According to hybrid DFT (HSE06), a vanadium atom occupying a Si lattice site in sinoite (Si2N2O) (charge -1, spin 1, about C1 symmetry, nucleus: Si with 1 O at 1.63 Å and 3 N at 1.68 to 1.74 Å, 3.06 Å from the atom with the most spin) (remark: the isotropic part lacks core polarization) has an isotropic HFCC of ²⁹Si of -13.9 MHz and an A_dip(²⁹Si) (A∥ = A_iso + 2A_dip) of -0.98 MHz.
According to r2SCAN on HSE06 geometries, Be_i in diamond cubic Si (charge +1, spin 1/2, about D3d symmetry, nucleus: Si with 4 Si at 2.35 to 2.37 Å, 4.47 Å from the atom with the most spin, mean of 6 alike) (remark: the isotropic part lacks core polarization) has an isotropic HFCC of ²⁹Si of -20.3 MHz and an A_dip(²⁹Si) (A∥ = A_iso + 2A_dip) of 0.45 MHz.
At the PBEsol on HSE06 geometries level, the Nb_Hf–Si_Hf center in monoclinic HfO2 (charge -2, spin 1/2, about C1 symmetry, nucleus: Si with 3 O at 1.65 to 1.70 Å, part of the defect, 3.71 Å from the atom with the most spin) (remark: may be spin-contaminated; the isotropic part lacks core polarization) shows an isotropic HFCC of ²⁹Si of 1469 MHz and an A_dip(²⁹Si) (A∥ = A_iso + 2A_dip) of 50.7 MHz.
According to hybrid DFT (HSE06), the Si_C–O_i center in 4H-SiC (P63mc) (4H polytype, charge +1, spin 1/2, on the quasi-cubic site of C, about C1 symmetry, nucleus: Si with 3 C at 1.85 to 1.90 Å, 1 O at 1.96 Å and 1 Si at 2.28 Å, 2.28 Å from the atom with the most spin) (remark: this charge is never the stable one; the isotropic part lacks core polarization) has an isotropic HFCC of ²⁹Si of -45.3 MHz and an A_dip(²⁹Si) (A∥ = A_iso + 2A_dip) of -23.8 MHz.
At the hybrid DFT (HSE06) level, Cd_Si in zinc blende Si0.5Ge0.5 (an ordered alloy, charge -1, spin 1/2, about Cs symmetry, nucleus: Si with 4 Ge at 2.40 Å, 5.95 Å from the atom with the most spin, mean of 2 alike) (remark: sensitive to the k-mesh; the isotropic part lacks core polarization) shows an isotropic HFCC of ²⁹Si of -7.71 MHz and an A_dip(²⁹Si) (A∥ = A_iso + 2A_dip) of -2.23 MHz.
According to r2SCAN on HSE06 geometries, Ir_Si in β-Si3N4 (charge -2, spin 1/2, about C1 symmetry, nucleus: Si with 4 N at 1.63 to 1.75 Å, 3.16 Å from the atom with the most spin) (remark: the ground state is unsure; the isotropic part lacks core polarization) has an isotropic HFCC of ²⁹Si of -8.15 MHz and an A_dip(²⁹Si) (A∥ = A_iso + 2A_dip) of -1.12 MHz.
At the hybrid DFT (HSE06) level, the Al_Si–N_O center in HfSiO4 (I41/amd) (charge +1, spin 1/2, about C1 symmetry, nucleus: Si with 4 O at 1.60 to 1.75 Å, 2.55 Å from the atom with the most spin) (remark: this charge is never the stable one; the isotropic part lacks core polarization) shows an isotropic HFCC of ²⁹Si of -25.1 MHz and an A_dip(²⁹Si) (A∥ = A_iso + 2A_dip) of -3.16 MHz.